Simulation summary

1. Mn2Sr3O8 (R-3m): r²SCAN noncollinear (NCL) energy gain ΔE vs. the lowest collinear (CL) state 0.0 meV per magnetic atom, stabilisation energy of non-collinear magnetic order at fixed crystal structure 0.0 meV per magnetic atom, E(lowest coplanar or collinear) − E(noncoplanar) 0.0 meV per magnetic atom, energy lowering from the trial's own spin structure to the most stable one found, whether collinear or non-collinear 0.0 meV per magnetic atom, net magnetic moment per magnetic atom with unconstrained spin directions 0.00 Bohr magnetons, magnetisation with non-collinear order allowed 0.00 T
2. antiperovskite HgMn3N: r²SCAN noncollinear (NCL) energy gain ΔE vs. the lowest collinear (CL) state 37.1 meV per magnetic atom, stabilisation energy of non-collinear magnetic order at fixed crystal structure 38.6 meV per magnetic atom, energy lowering from the trial's own spin structure to the most stable one found, whether collinear or non-collinear 37.1 meV per magnetic atom, angle between the nearest non-collinear spins 108 deg, net magnetic moment per magnetic atom with unconstrained spin directions 1.25 Bohr magnetons, magnetisation with non-collinear order allowed 0.64 T